First-principles data

1. B2 RuGa [Pm-3m], +1.5% biaxial strain in the (001) plane, other dimensions held: GW (G0W0 from PBEsol) density of states within about 0.2 eV of the Fermi energy 0.898 states/eV per atom, mean Fermi velocity ⟨vF⟩ 5.021 10⁵ m/s